First-principles data

According to r2SCAN, a single F-for-O substitution in an amorphous InGaZnO4 model obtained by cooling at 3 K ps⁻¹ (at an O site originally bonded to Zn at 2.02 Å, In at 2.07 Å, Zn at 2.10 Å, In at 2.12 Å) (remark: a learned potential made the glass; not checked against measurements; one site in one model; includes a lasting rearrangement of the glass) has a Fermi level, counted upwards from the conduction band minimum, at which the ion takes two electrons and parts into a neutral O vacancy and a distant ion (charge +1) of 0.86 eV.